DFT results

| Compound | Symmetry | experimental value | Functional | Result |
|---|---|---|---|---|
| tetragonal barium titanate | P4mm | refractive index = 2.4 (single crystal, at 633 nm, in the basal plane), refractive index = 2.4 (at 500 nm, along c) | r2SCAN shifted to the HSE06 gap | n_o(589 nm) 2.34; refractive index at 589 nm for light polarized along c 2.26 |
| CaAg4In2 | R-3m | - | r²SCAN | shortest Ag–In distance 2.81 Å; shortest Ca–Ag distance 3.24 Å |